Computed values

When polar orthorhombic (Pca21) Hf0.5Zr0.5O2 with S on 6.25% of the anion sites (stress-free, one quasi-random Hf16Zr16O60S4 cell) is calculated with r2SCAN+rVV10, the average clamped static dielectric constant is 25.6, the κ along the long axis a (static, fixed strain) is 22.0, the static relative permittivity εr along the b axis at constant strain is 25.0 and the static k value along the polar c axis at fixed strain is 29.8. We ran GGA-PBEsol on tetragonal AgPt5Si (P4/mmm, No. 123) (remark: not checked against measurements) and found that its G/A (ballistic) across (001) is 0.888 ×10¹⁵ S/m², its G/A (ballistic) across (100) is 0.927 ×10¹⁵ S/m², its G/A (ballistic) across (110) is 0.906 ×10¹⁵ S/m², its G/A (ballistic) across (101) is 0.950 ×10¹⁵ S/m², its G/A (ballistic) across (111) is 0.901 ×10¹⁵ S/m² and its ballistic conductance per area, mean over all planes is 0.925 ×10¹⁵ S/m². We ran harmonic transition-state theory on rev-vdW-DF2 on the reaction Ta(CH3O)2* → Ta(CH3O)* + CH3O* on Al-terminated Al3Ta(110) (remark: this method missed its lab check on barriers; the saddle has no imaginary mode on a rigid slab; an earlier saddle may be higher) and found that its decadic logarithm of the forward rate coefficient in s⁻¹ at 200 °C is 5.5, its decadic logarithm of the forward rate coefficient in s⁻¹ at 300 °C is 6.7, its decadic logarithm of the forward rate coefficient in s⁻¹ at 400 °C is 7.6 and its 300 °C reverse rate constant per site at unit coverages, log10(k/s⁻¹) is 8.6. We ran ωB97X-D3(BJ) on gaseous Sc(NH2)2 (name: diamidoscandium) and found that its Sc partial atomic charge (Hirshfeld) is 0.49 e, its Hirshfeld charge per amido ligand is -0.25 e, its unpaired spin population on scandium from Hirshfeld analysis is 0.95 and its sum of Hirshfeld atomic spin populations within each NH2 ligand is 0.02. We ran r²SCAN on an O vacancy holding one H in amorphous In-Ga-Zn oxide (In:Ga:Zn = 10:1:1) (Fermi level at the conduction band minimum, against ½O2 and ½H2) (remark: a learned potential made the glass; not checked against measurements) and found that its standard deviation of the formation energy over sites, charge state +1 is 0.32 eV. We ran r²SCAN on bismuth incorporated on the aluminum sublattice in aluminum nitride (neutral) and found that its smallest eigenvalue of the on-site force-constant matrix of Bi is 19.1 eV/Å², its intermediate principal on-site spring constant k_mid of bismuth is 20.7 eV/Å² and its maximum principal value of the onsite force-constant tensor Φii of the bismuth atom is 20.7 eV/Å². We ran harmonic transition-state theory on r2SCAN+rVV10//rev-vdW-DF2 on the reaction ScI3* + AlCl2* → AlCl2I* + ScI2* on the Al/Sc-terminated Al3Sc(111) surface (remark: the same calculation in rev-vdW-DF2 missed its lab check on barriers; the barrier may be too low, as DFT didn't follow the whole path; a lower minimum lies just before the saddle) and found that its log10 of the forward rate constant in site⁻¹ s⁻¹ at 200 °C and unit coverages is 4.3, its log10 of the forward rate constant in site⁻¹ s⁻¹ at 300 °C and unit coverages is 5.9 and its log10 of the forward rate constant in site⁻¹ s⁻¹ at 400 °C and unit coverages is 7.0. We ran r²SCAN on an O atom (neighbours Zn at 1.90 Å (which has 4 O), Zn at 2.05 Å (4 O), In at 2.14 Å (6 O); 2.98 Å from the defect) at an O vacancy (charge +2; the missing O was bonded to 1 In, 1 Ga and 1 Zn; nearest metals Zn at 2.3 Å, Ga at 2.7 Å, In at 3.0 Å, In at 3.1 Å and Ga at 3.4 Å) in amorphous In-Ga-Zn-O (In:Ga:Zn = 2:1:2) (remark: such values missed their lab check; a learned potential made the glass) and found that its oxygen-17 quadrupolar coupling C_Q is -3.07 MHz and its asymmetry parameter of the nuclear quadrupole interaction is 0.67. When cubic InZrPt2 (Fm-3m, No. 225) (r2SCAN structure) is calculated with HSE (remark: the lattice has imaginary phonons at 295 K in one or more functionals), the average Fermi velocity is 7.69 ×10⁵ m/s. When the first intermediate in the aqueous cleavage of the Si-O bond of SiF3-OSi(CH3)3 (a cluster model of a silylated oxide or low-k film) by HF (3 further explicit waters, etchant at 1 mol/L, associative path; at this point: adduct) is calculated with B3LYP-D4/C-PCM, the Si–O_LG distance (LG: leaving group) is 1.647 Å. We ran PW6B95-D3(BJ)//ωB97X-D3(BJ) on the exchange reaction Pt(CH3)2(CO)2(g) + SiH2Cl2(g) → Pt(CH3)Cl(CO)2(g) + SiH2ClCH3(g) (remark: not checked against measurements; part of the path wasn't followed, so the barrier may be higher) and found that its enthalpy of the singlet transition state relative to the separated reactants at 298 K is 155.7 kJ mol⁻¹. When the reaction [C2H5O]* + Ru(EtCp)2 → EtCp* + [C2H5O]Ru(EtCp) (Ru(EtCp)2 = bis(ethylcyclopentadienyl)ruthenium) at a full inhibitor layer of ethanol (bound by EtOH + OH* → C2H5O* + H2O; 5.9 per nm²) on amorphous HfO2 surface with an OH density of 6.7 nm⁻² (1.19 nm² cell, gas at 10 Pa) is calculated with transition-state theory on rev-vdW-DF2//r2SCAN+rVV10 (remark: not checked against measurements; an inhibitor lifts off the surface, over an unknown barrier; from a constrained structure, not a true saddle; one patch of a glass that a learned potential made; with estimated vibrations), the Arrhenius Ea of the reaction from the adsorbed state at 250 °C is 4.75 eV, the log10[k(250 °C)/s⁻¹] for the adsorbed precursor state reacting is -33.3 and the base-10 logarithm of the reactive sticking coefficient, 250 °C is -45.7. When an O atom (bonded to 4 In at 2.13 to 2.26 Å) in amorphous In-Zn oxide (In:Zn = 2:1) (defect-free, quenched sample 1) is calculated with r²SCAN (remark: such values missed their lab check; a learned potential made the glass), the oxygen-17 quadrupolar coupling C_Q is 1.24 MHz and the asymmetry parameter of the nuclear quadrupole interaction is 0.45. When the polar dissociation of an isolated Rh(CO)(NH3) molecule to Rh(NH3)⁻ and CO⁺ by electron impact is calculated with ωB97M-V//ωB97X-D3(BJ) (remark: not checked against measurements), the thermodynamic threshold energy at 0 K is 16.59 eV. We ran r²SCAN on a freestanding 0.68-nm-thick (110)-oriented thin film of tetragonal tungsten disilicide (I4/mmm, No. 139) (3 atomic layers) (remark: this method missed its lab check on elements' work functions) and found that its workfunction ϕ is 4.30 eV. When the gas-phase dissociative ionization e⁻ + Fe(CO)5 → Fe(CO)4⁺ + CO + 2 e⁻ is calculated with ωB97M-V//ωB97X-D3(BJ) (remark: far from the other functionals; the double hybrid and the other functionals disagree; may be wrong, to judge by measurements; a ground state's spin is unsure), the thermodynamic threshold energy at 0 K is 8.29 eV. We ran scalar-relativistic r2SCAN on an isolated system of one neutral argon atom and one neutral cadmium atom (lowest electronic state found, relative to the separate atoms) (remark: not checked against measurements; the basis may hold a barely bound electron too tightly) and found that its energy relative to the separated atoms at R = 0.45 Å is 2095.6 eV. When oxygen vacancy near the interface of germanium (001) with Al2O3 (3.5 Å into the amorphous Al2O3 from interface 1, the upper (001) face of Ge against Al2O3, at a site bonded to 3 Al, Fermi level at the VBM of Ge, against O2 molecules) is calculated with r²SCAN (remark: one site in one model; not checked against measurements), the ΔEf, charge state +1 is 6.19 eV and the ΔEf, charge state 0 is 6.66 eV. When Nb on Hf's site beside a vacancy of S in free-standing monolayer 1T-HfS2 is calculated with r2SCAN+rVV10 (remark: depends on the cell's size; a lower bound, as the guest's own compounds aren't counted; not checked against measurements), the energy of formation when neutral, hafnium-rich, taking niobium from its bcc crystal is 3.03 eV and the energy of formation when neutral, sulfur-rich, taking niobium from its bcc crystal is 0.42 eV. We ran scalar-relativistic ωB97M-V on an isolated system of one neutral beryllium atom and one neutral scandium atom (lowest electronic state found, relative to the separate atoms) (remark: not checked against measurements) and found that its energy relative to the separated atoms at R = 0.3 Å is 865.5 eV, its energy relative to the separated atoms at R = 0.35 Å is 598.4 eV, its energy relative to the separated atoms at R = 0.4 Å is 428.4 eV, its energy relative to the separated atoms at R = 0.45 Å is 317.5 eV, its energy relative to the separated atoms at R = 0.5 Å is 243.0 eV and its energy relative to the separated atoms at R = 0.6 Å is 151.4 eV. When interstitial iridium in silicon (charge 0, spin 1/2, about Cs symmetry, nucleus: Si with 4 Si at 2.36 to 2.37 Å, 5.95 Å from the atom with the most spin, mean of 2 alike) is calculated with PBEsol on HSE06 geometries, the Voronoi atomic spin population ρ is 0.014 electrons. We ran r²SCAN on ZnO in the layered hexagonal phase, with the layers constrained to be flat (clamped to the wurtzite phase's (0001) plane at -1% biaxial strain) (remark: not checked against measurements) and found that its unit-cell parameter a is 3.203 Å and its cell length c is 4.968 Å. When RuH(PF3)4 adsorbed on Ru/Si-terminated CsCl-type RuSi(110) is calculated with rev-vdW-DF2 (remark: some starts fell apart, so it may be short-lived), the nearest-neighbour H_ads–Ru_surf distance is 1.81 Å, the maximum Ru-P bond length within the adsorbate is 2.29 Å, the maximum F-P bond length within the adsorbate is 1.58 Å and the Ru–H bond distance in the adsorbate is 1.82 Å. We ran HSE on Ta on Mo's site beside O on S's site in free-standing monolayer 2H-MoS2 (remark: such sites, shapes and spins missed their lab check) and found that its distance from Ta to the nearest O atom, charge state q = +1 is 2.01 Å, its Bader partial charge on the Ta atom, cell charge +1 is 2.06 e, its distance from O to the nearest Ta atom, charge state q = +1 is 2.01 Å, its Bader partial charge on the O atom, cell charge +1 is -1.14 e, its M_tot (spin only, q = 0) is 1 μ_B and its distance from Ta to the nearest O atom, charge state q = 0 is 2.00 Å.